Crystal  Space group  System  Theory  Remark  Result
indium nitride  No. 186  Sn substituting for N at the I1 intrinsic stacking fault on (0001), charge -1  HSE06 on r²SCAN geometries  not checked against measurements  segregation energy (on the site nearest the fault plane, negative if bound, from the side of the polar fault on which the guest's energy is lower) -0.117 eV
aqueous Si(OH)₃-SiH₃ + H2O reaction assisted by NH₃ (Si–Si cleavage in a cluster model of silicon)  -  3 further explicit waters, etchant at 1 mol/L, associative path  r²SCAN-D4/SMD//B3LYP-D4  this method missed its lab check  Gibbs energy of the product complex relative to the separated reactants (25 °C) -95.8 kJ/mol
lone Ti atom on a one-layer-thick, defect-free h-BN membrane without a substrate  -  at the transition state for passing through  r²SCAN+rVV10  -  distance from the sheet's mid-plane 0.34 Å; Bader charge of Ti 1.74 e; Hirshfeld moment of Ti 0.57 μB; net spin moment 2 μB; shortest Ti-N distance 1.85 Å; shortest Ti-B distance 2.06 Å
β-Si3N4  P63/m  B on Si's site next to interstitial H, charge -1, spin 1/2, about C1 symmetry, nucleus: Si with 4 N at 1.73 to 1.76 Å, 2.63 Å from the atom with the most spin  r²SCAN on HSE06 geometries  this charge is never the stable one; the isotropic part lacks core polarization  isotropic ²⁹Si hyperfine coupling a -3.37 MHz; axial ²⁹Si hyperfine coupling b (A∥ = a + 2b) -0.40 MHz
H-terminated Si(100)-(2×1) (one H per dimer atom)  -  recoil ejection of H from the surface, kick 25° from the outward normal at a random open azimuth to the H atom, which has 1 H-Si bond to the surface and is outermost, 1.18 nm² cell at 0 K  r²SCAN molecular dynamics  this method missed its lab check on differences between elements' cohesive energies  threshold recoil energy 3.77 eV; ratio of the threshold recoil energy to the frozen-atom removal energy 1.07
Si(001)/SiO₂ interface  -  Si dangling bond (backed by three Si, a model of the Pb1 centre) with N in place of the Si near the interface, 0.7 Å into the Si from interface 2  HSE  one site in one model; not checked against measurements  passivation reaction energy (negative if exothermic) exchanging atoms with N2 molecules and Si (Fermi level at mid-gap of Si) -1.15 eV
CH₂CH₂OH adsorbed on Br-precovered Mo(110) with 5.3 Br atoms per nm²  -  1.12 nm² cell  r²SCAN+rVV10//rev-vdW-DF2  the same calculation in rev-vdW-DF2 missed its lab check on clean surfaces; the layer rearranges into a higher form than its reference, and a lower one may exist  formation energy (against CH4(g), H2O(g) and H2(g)) 1.53 eV; change in adsorption energy from the clean surface (positive if weaker) 0.62 eV
dissociation step *Co(PF₃)₄ → *Co(PF₃)₃ + *PF₃ on the (100) facet of CoSi terminated by both Co and Si  -  -  optB88-vdW//rev-vdW-DF2  this method puts whole depositions too far uphill  reaction energy (each species adsorbed separately) -2.27 eV
P + Se system (two neutral atoms in free space)  -  lowest electronic state found, positive if the Se end is positive  scalar-relativistic r²SCAN  -  dipole moment (1.8 Å apart) 0.34 D; dipole moment (2 Å apart) -0.06 D
hydroxylated α-cristobalite SiO₂(101) (single silanols, 4.9 OH/nm²)  -  band of the Si-O stretch of OH bonded to Si (mixed with the bend of OH bonded to Si; motion of the slab's own bonds; 4 modes per cell) at the reacting site before the step O-H* + Ru(EtCp)(dmpd) → O-Ru(EtCp)* + Hdmpd (dmpd = 2,4-dimethylpentadienyl), 1.6 nm² cell  GGA-PBEsol  -  mean length of the stretching bonds 1.641 Å
α-alumina  -  C substitutional on O next to a vacancy on the O sublattice, charge -1, spin 1/2, about C1 symmetry, nucleus: Al with 5 O at 1.85 to 1.99 Å, 3.27 Å from the atom with the most spin  r²SCAN on HSE06 geometries  -  quadrupole coupling eQVzz/h of ²⁷Al 5.69 MHz; net spin on the atom (in its Voronoi cell) 0.182 electrons
L21 MgNi₂Sn  -  r2SCAN structure  r²SCAN + Boltzmann transport with a constant relaxation time  this method missed its lab check on Hall coefficients for a constant mean free path  ordinary weak-field Hall coefficient at 295 K (negative if electron-like) 0.352 ×10⁻¹⁰ m³/C
gallium oxide  No. 12  (001)-oriented surface, β-gallia-type structure, axes b < c < a, β = 104°, 17.0 Å slab, relaxed in the 1×1 cell, cut between atomic planes 0.71 Å apart, with O outermost on both sides, for the O atom 1.93 Å below the outermost atom  r²SCAN  may depend on the slab's thickness  outward displacement from the bulk site -0.19 Å; lateral displacement from the bulk site 0.13 Å; Bader charge -1.31 e; shortest O-Ga distance 1.816 Å
Al(N(CH₃)₂)3 adsorbed on the Al-terminated Al₃Ta(110) surface  -  -  RPBE//rev-vdW-DF2  the same calculation in rev-vdW-DF2 missed its lab check on binding energies  harmonic free energy of adsorption at 10 Pa (200 °C) 0.42 eV; harmonic free energy of adsorption at 10 Pa (300 °C) 0.74 eV; harmonic free energy of adsorption at 10 Pa (400 °C) 1.05 eV
TiAlN₂  No. 141  migration of the O interstitial, at rest O takes a site of N and pushes that atom out  r²SCAN  not checked against measurements  migration barrier for diffusion in three dimensions (without zero-point energy) 2.58 eV; migration barrier for diffusion in three dimensions (with zero-point energy) 2.58 eV
low-density amorphous InGaZnO₄ (5.53 g/cm³)  -  Zn atom (with a share of the trapped electrons; neighbours O at 1.94, 2.04 and 2.42 Å; nearest metal Ga at 2.49 Å; 1.68 Å from the defect) at an O vacancy (charge 0; the missing O was bonded to 1 Ga and 2 Zn; nearest metals Zn at 1.7 Å, Ga at 1.9 Å, Zn at 2.5 Å, Zn at 3.3 Å and Ga at 3.8 Å)  HSE06 ΔSCF on r²SCAN geometries  not checked against measurements; a learned potential made the glass; it may ionize in a larger cell  core-level Zn 2p binding-energy shift (relative to its element's mean in the defect-free film) -0.46 eV